Simulation summary

Calculations on N on Si's site near the interface of pseudomorphic Si0.75Ge0.25 on Si(001) (2.4-Å depth into Si0.75Ge0.25 relative to interface 1, bonded to 4 Si atoms) with HISS (remark: one site in one model; the same calculation in HSE06 missed its lab check) yield an Et − Ev (+1/0), Si0.75Ge0.25 of 0.18 eV and an Et − Ev (0/-1), Si0.75Ge0.25 of 0.89 eV.
Calculations on Pt on Si's site with added H near the interface of SiO2 on Si0.75Ge0.25(001) strained to Si (depth in Si0.75Ge0.25 = 3.4 Å, relative to interface 1) with HISS (remark: one site in one model; one charge is only metastable; not checked against measurements) yield an Et − Ev (-1/-2), Si0.75Ge0.25 of 1.30 eV.
Calculations on V_Ge near the interface of HfO2-capped SiO2 on Si0.75Ge0.25(001) strained to Si (1.7 Å deep in Si0.75Ge0.25 at the lower interface 4, Si0.75Ge0.25(001)/SiO2, 4 Si neighbours) with HSE06 (remark: one site in one model; one charge is only metastable; the defect moves or rebonds away from this site; includes a wider rearrangement of the stack; this method missed its lab check) yield an Et − Ev (0/-2), Si0.75Ge0.25 of 1.24 eV, a distance below the Si0.75Ge0.25 CBM of the Fermi level at which charge states 0 and -2 have equal formation energy of -0.33 eV, a (0/-2) charge transition level above the VBM of amorphous HfO2 of 4.74 eV, a (0/-2) charge transition level below the CBM of amorphous HfO2 of 0.82 eV, a (0/-2) charge transition level above the VBM of amorphous SiO2 of 5.31 eV and a (0/-2) charge transition level below the CBM of amorphous SiO2 of 2.17 eV.